formula & symmetry & theory & result \\
\hline
Ta2Se & P4/nmm & PBEsol + SOC & T_c assuming an effective Coulomb repulsion μ* of 0.10 4.8 K; T_c assuming an effective Coulomb repulsion μ* of 0.16 2.5 K \\
CaGe & Cmcm & r2SCAN & per cent change in a-axis length for a unit-cell volume change of 1 per cent 0.33; percent change in lattice parameter b per 1% change in volume 0.36; per cent change in c-axis length for a unit-cell volume change of 1 per cent 0.31 \\